compound, space group, system, theory, remark, result
"S/graphene (single atom, free-standing sheet, C₆-ring vacancy with its 6 edge atoms replaced by O)", -, -, r2SCAN+rVV10, r2SCAN+rVV10 missed the one such barrier measured; assumes that the spin changes freely, energy barrier for passing through the sheet from the landing site 1.81 eV
O-transfer channel of the gas-phase Co(CO)₃ + N₂O reaction leading to CoO(CO)₃ + N₂, -, -, ωB97X-D3(BJ), spin-contaminated, "transition-state entropy at 298 K and 1 bar (relative to the separated reactants, doublet path, step 1 of 2) -120.8 J/(mol K); zero-point contribution to the transition-state enthalpy (relative to the separated reactants, doublet path, step 1 of 2) -8.6 kJ/mol"
the reaction cyclo[C(CH2CH3)(SiH)CHCHCHCH]* → cyclo[C(CH2CH3)(Si)CHCHCHCH]* + H* on Ni-terminated δ-Ni2Si(100) (axes b < a < c), -, -, optB88-vdW//rev-vdW-DF2, the same calculation in rev-vdW-DF2 missed its lab check, activation energy (Ea) relative to the adsorbed reactant state 0.03 eV
Pca2₁ ZrO₂ with an uncompensated oxygen-vacancy concentration of 3.12% of the O sublattice, -, "epitaxial (111) film, +2% in-plane biaxial strain, Zr₃₂O₆₂ supercell, single domain, 1 = long axis, 3 = direction of P with fluorite as reference", LDA, not checked against measurements, piezoelectric stress constant e33 -1.94 C/m²; piezoelectric stress constant e31 -1.48 C/m²; piezoelectric stress constant e32 -1.72 C/m²; piezoelectric stress constant e15 -0.26 C/m²; piezoelectric stress constant e24 0.80 C/m²
gaseous IrCp(CO)(py), -, name: carbonyl(cyclopentadienyl)(pyridine)iridium, r2SCAN-D4//ωB97X-D3(BJ), not checked against measurements, vertical ionization energy 6.02 eV; adiabatic ionisation energy 5.95 eV; vertical EA 0.21 eV; EA (adiabatic) 0.56 eV; vertical detachment energy of the anion 0.64 eV
"freestanding (001)-oriented ZrO₂ thin film 6 cation layers thick, cut from the ferroelectric orthorhombic Pca2_1 phase", -, "polar axis: c, biaxial strain: +3%, adsorbates per 28 Å² cell: 1 OH⁻ (positive face) + 1 H⁺ (negative face)", r2SCAN+rVV10, the same calculation in HSE06 missed its lab check; sensitive to the arrangement of H; the k-mesh can miss a band edge, bulk-referenced ionization potential of the positively polarized surface 6.85 eV; ionisation potential from the bulk valence band maximum at the negatively polarised face 6.35 eV
rhombohedral indium gallium zinc oxide, R3m, Pb_Ga center, HSE06, a lower state may be missing; a further charge may be stable; this method missed its lab check, highest thermodynamically stable charge state 1 e; minimum stable charge q_min -1 e
Al(CH₃O)(CH₃)₂(ads) on Al₃Ta(110) with Al termination, -, -, detailed balance with unit sticking on r2SCAN+rVV10//rev-vdW-DF2, the same calculation in rev-vdW-DF2 missed its lab check on binding energies, common logarithm of the desorption rate coefficient k_des in s⁻¹ at 200 °C -4.3; common logarithm of the desorption rate coefficient k_des in s⁻¹ at 300 °C -0.3; common logarithm of the desorption rate coefficient k_des in s⁻¹ at 400 °C 2.5
amorphous SiO₂ with a surface OH density of 4.1 nm⁻², -, "Si atom (in C2H8NOSi; bonded to H, O and N, and to O of the surface) of the adsorbed product of the step O-SiH(NMe2)2* + H2O → O-SiH(NMe2)(OH)* + HNMe2 (earlier: SiH(NMe2)3 binds at O-H and loses NMe2 as HNMe2), at a coverage of 0.69/nm²", r2SCAN ΔSCF on r2SCAN+rVV10 geometries, "not checked against measurements; one small patch, and a learned potential made the glass; the surface is metastable, as it has a lower form; the product may have lower forms", core-level Si 2p3/2 binding-energy shift (relative to Si bonded to H and 3 N in gaseous SiH(NMe2)3) 1.36 eV; initial-state part of the Si 2p3/2 shift (relative to Si bonded to H and 3 N in gaseous SiH(NMe2)3) 1.52 eV; final-state (screening) part of the Si 2p3/2 shift (relative to Si bonded to H and 3 N in gaseous SiH(NMe2)3) -0.16 eV
gaseous Ga(CH2Ph)Cl2, -, name: (benzyl)dichlorogallium, ωB97X-D3(BJ), -, ZPVE 3.327 eV
3C-SiC, -, "Mn on C's site, charge +2, 3 unpaired electrons, Mn relaxed off the site, like an interstitial beside a vacancy", PBEsol, "from a small supercell, whose images affect the defect strongly", on-site IFC of Mn (softest axis) 14.8 eV/Å²; on-site force constant of Mn along the intermediate principal axis 24.4 eV/Å²; on-site spring constant k_max of manganese in the direction of greatest stiffness 24.4 eV/Å²
a-InGaZnO (In:Ga:Zn = 2:1:1), -, "O atom (bonded to 3 Ga; to 2 Ga and 1 Zn without the defect; 2.82 Å from the defect) at interstitial H (charge +1; as a hydroxyl; nearest metals Ga at 2.3 Å, In at 2.4 Å, Ga at 2.5 Å, Ga at 2.8 Å and In at 3.0 Å)", r2SCAN, "not checked against measurements; a learned potential made the glass; without the cell's charged background, about 0.2 eV higher per unit of positive charge; with the core hole its sign may differ", initial-state O 1s binding energy relative to the average for oxygen in the defect-free film 0.52 eV; initial-state O 1s core-level shift (CLS) from the same atom's binding energy in the pristine structure -0.06 eV